DFT results

[DFT (PBEsol)] AcSCl [F-43m], -1% biaxial strain in the (111) plane: E(ε) − E(0) = 1.439 meV/atom, mean biaxial stress (tension positive) = -0.779 GPa